Calculated properties

Calculations on an In-for-Nb substitution in rhombohedral LiNbO3 (space group R3c) with DD-RSH-CAM (remark: a charge may not be stable) yield a transition level above valence band (-1/-2) of 2.25 eV, a transition level below conduction band (-1/-2) of 4.04 eV, a transition level above valence band (-2/-3) of 5.74 eV and a transition level below conduction band (-2/-3) of 0.55 eV.
With HISS + transition-state theory with r2SCAN prefactors, we obtain for missing oxygen atom in amorphous In-Ga-Zn oxide with In, Ga and Zn in the atomic ratio 1:3:6 (mean over samples) (remark: a learned potential made the glass; not checked against measurements) a log10 of the defect's diffusivity in cm²/s (charge +2, at 100 °C) of -24.4, a log10 of the defect's diffusivity in cm²/s (charge +2, at 200 °C) of -19.5, a log10 of the defect's diffusivity in cm²/s (charge +2, at 300 °C) of -16.3 and a log10 of the defect's diffusivity in cm²/s (charge +2, at 400 °C) of -14.1.